First-principles data

According to PET-MAD-S 1.6 (machine-learned potential), the Sc-Ta-Sn compound ScTa2Sn4 (I4/mmm) has an elastic stiffness coefficient c11 of 118.7 GPa, an elastic stiffness coefficient c12 of 129.7 GPa, an elastic stiffness coefficient c13 of 57.03 GPa, an elastic stiffness coefficient c33 of 207.6 GPa and an elastic stiffness coefficient c44 of -12.82 GPa.
At the GGA-PBEsol level, the Ti-Rh-Pd-Ga compound TiRhPdGa (F-43m) (remark: doubtful: the cell is unstable against strain in DFT) shows an elastic stiffness coefficient c11 of 161.5 GPa, an elastic stiffness coefficient c12 of 213.2 GPa and an elastic stiffness coefficient c44 of 78.02 GPa.